Computed values

We ran r2SCAN with HSE06 band edges on iridium incorporated on the boron sublattice (Ir_B) in cubic BAs (remark: unreliable, as a larger cell changes the relaxation energy greatly) and found that its relaxation energy for electron capture in charge state +1 is 0.30 eV and its average vibrational quantum for electron capture by a centre of charge +1 is 34 meV.
We ran HSE06 hybrid DFT on yttrium incorporated on the tin sublattice (Y_Sn) in rutile SnO2 (net spin moment: 1 μB for charge 0, 0 μB for charge -1) (remark: from an extrapolated curve; such values missed their lab check) and found that its Franck–Condon relaxation energy in charge state 0 after a vertical transition from charge state -1 is 1.04 eV and its dimensionless Huang–Rhys coupling constant S for the defect relaxing in charge state 0 from its charge -1 geometry is 34.